Compound; Space group; Case; Functional; Remark; Result
added sulfur atom in amorphous Ti35Si22N43; -; single cell, highest barrier point of the minimum-energy percolating path, neighbor list N 1.95, Ti 2.35, 2.46, 2.48, 2.50, 2.93 Å, no zero-point correction; r²SCAN; "not checked against measurements; the glass itself settled at a site, which makes this unsure; the glass itself settled at a saddle, which makes this unsure; a most stable site has a host atom moved to another place, and a lower one may have been missed; for H in metallic glasses such barriers are mostly above the measured ones; a learned potential made the glass"; activation energy of diffusion 3.10 eV
MgO; -; Au substituting for Mg, μ_tot(q = +2) = 1 μB, μ_tot(q = +1) = 2 μB; HISS; "the spin is unsure; a lower electronic state was found; such values missed their lab check"; "relaxation energy (charge +2, from the geometry of charge +1) 1.58 eV; Huang Rhys factor (charge +2, from the geometry of charge +1) 22; effective phonon energy (charge +2, along the +2/+1 configuration coordinate) 68 meV; relaxation energy (charge +1, from the geometry of charge +2) 1.75 eV; Huang Rhys factor (charge +1, from the geometry of charge +2) 25; effective phonon energy (charge +1, along the +2/+1 configuration coordinate) 64 meV"
gas-phase dissociative ionization e⁻ + ZnEt2(NH3) → ZnEt(NH3)⁺ + C2H5 + 2 e⁻; -; -; CCSD(T)//ωB97X-D3(BJ); not checked against measurements; thermochemical threshold energy at 0 K 7.88 eV
hexagonal La2O3; P-3m1; Y on La's site next to Y on La's site, in its lowest form at each charge; DD-r2SCAN; not checked against measurements; "relaxation volume (charge +1, Fermi level at the valence band top) -11.3 Å³; relaxation volume (charge +1, Fermi level at the conduction band bottom) -10.8 Å³"
decomposition of Si2Cl6* to SiCl2SiCl3* + Cl* on Ni/Si-terminated NiSi(111) preloaded with 1.9 (EtCp)/nm²; -; surface cell area 1.54 nm²; harmonic transition-state theory on RPBE//rev-vdW-DF2; "the barrier may be too low, as DFT didn't follow the whole path; may be too fast, as any rise to the separated fragments isn't counted; the reactant is unbound in this method, so this means little"; "log10 of the forward rate constant in s⁻¹ (200 °C) 4.9; log10 of the forward rate constant in s⁻¹ (300 °C) 6.4; log10 of the forward rate constant in s⁻¹ (400 °C) 7.5"
aqueous-phase Si-N cleavage by HF + H3PO4 in Si(NHSiH3)2(NH2)-NHSiH3 (SiN cluster model); -; extra explicit H2O: 3, etchant: 1 mol/L, preassociated, mechanism: associative; PBE0-D3(BJ)/SMD//B3LYP-D4; "this method missed its lab check; ωB97M-V's Si-N barriers are far below those from measured etch rates"; "Gibbs energy barrier at 25 °C (largest rise from the reactants or any minimum reached first) 40.7 kJ/mol; log10 of the Eyring rate per bond in s⁻¹ (25 °C, 1 mol/L of preassociated etchant) 5.7"
W(CO)3* on W(110); -; -; r2SCAN+rVV10//rev-vdW-DF2; the same calculation in rev-vdW-DF2 missed its lab check; formation energy (against W(s), CH4(g), H2O(g) and H2(g)) 2.93 eV
Ni; -; Au–vacancy pair, most stable configuration on the diffusion path; RPBE; -; "local moment on the solute 0.0 μB; change in the total moment from the defect -1.5 μB"